Computed values

ZnEt2 adsorbed on TiN(111), with a full layer of F in the places of the next N, molecular adsorption, coverage 1.08 nm⁻²; r2SCAN+rVV10 (remark: an idealized termination); Q_Bader(adsorbate), net 0.03 e; work function change upon adsorption 0.04 eV
Al(CH3) adsorbed on Al-terminated D023-ZrAl3(110); rev-vdW-DF2; adsorbate net charge from Bader charge analysis 0.16 e; ΔWF on adsorption, 1.47 nm² per adsorbate -0.05 eV; highest-frequency harmonic mode of the adsorbate 3022 cm-1
Ti(CH3)Cl3 adsorbed on the CH3CH(CH2)CH3-precovered Al-terminated Al3Ti(110) surface (3.6 CH3CH(CH2)CH3/nm²), supercell area of 1.4 nm²; rev-vdW-DF2; adsorbate net charge from Bader charge analysis -0.11 e; adsorption-induced work function change 0.08 eV; highest-frequency harmonic mode of the adsorbate 3020 cm-1
Si2H6/Cu(100), clean surface, molecular adsorption, coverage 0.99 nm⁻²; r2SCAN+rVV10 (remark: at best metastable, as a reacted form is lower in r2SCAN+rVV10; some Bader basins are ill defined); Q_Bader(adsorbate), net -0.21 e
adsorbed CH2CHCH2 on the Si-terminated (111) surface of NiSi2 at a preadsorbed Si coverage of 2.6 atoms nm⁻², supercell area of 1.15 nm²; rev-vdW-DF2; adsorbate net charge from Bader charge analysis -1.66 e; adsorption-induced work function change -0.52 eV; highest-frequency harmonic mode of the adsorbate 2977 cm-1
CH3CH(CH3)NC(CH2)NC(CH2)CH3 on η2-CuAl(001), Al/Cu termination, axes chosen so that b < c < a; rev-vdW-DF2; adsorbate net charge from Bader charge analysis -1.69 e; ΔWF on adsorption, 1.48 nm² per adsorbate -0.43 eV; highest-frequency harmonic mode of the adsorbate 3171 cm-1
NO adsorbed on the hydroxylated (0001) surface of wurtzite ZnO with 5.6 bridging OH per nm², molecular adsorption, coverage 0.92 nm⁻²; r2SCAN+rVV10 (remark: a self-trapped state could be lower; the gap nearly closes, so it's sensitive to the cell and method; the slab has an unscreened polarization field; a bond of the surface opens); Q_Bader(adsorbate), net -0.09 e; VL shift upon adsorption 0.59 eV; absolute value of the Hirshfeld magnetic moment on the adsorbate 0.01 μ_B
CH3OH on Rh(111) in the presence of preadsorbed acac (1.3 ligands/nm²), 1.57 nm² cell, acac: acetylacetonate; rev-vdW-DF2; adsorbate net charge from Bader charge analysis 0.07 e; adsorption-induced work function change -0.30 eV; highest-frequency harmonic mode of the adsorbate 3240 cm-1